InGaZnO4 (amorphous, low density, 4.75 g/cm³), O atom (of a hydroxyl; neighbours Ga at 1.93 Å (which has 4 O), Zn at 2.18 Å (4 O); H at 0.975 Å; 0.98 Å from the defect) at interstitial H (charge +1; as a hydroxyl; nearest metals Ga at 2.4 Å, Zn at 2.5 Å, Zn at 2.7 Å, Zn at 2.7 Å and Zn at 3.2 Å), 1 eV line broadening, absolute energy scale set by the measured peak of ZnO by r2SCAN with half a core hole (remark: such values missed their lab check; a learned potential made the glass) => photon energy at which the O K-edge absorption cross section first reaches 0.25 Mb 533.81 eV, O K-edge XAS intensity-weighted average energy (IWAE, 528–548 eV) 539.71 eV, O K-edge XANES peak energy (peak 1 of 2) 535.7 eV, O K-edge absorption peak energy (2nd of 2 peaks) 538.9 eV